DFT results

Within r2SCAN, RuSi (Pm-3m) is found to have an incompressibility of 279 GPa.